Simulation summary

We ran SevenNet-0 (machine-learned potential) on Mg$_{2}$Ta$_{2}$O$_{7}$ (C2/m) (remark: without LO-TO splitting) and found that its highest optical phonon frequency at Γ is 934 cm^-1.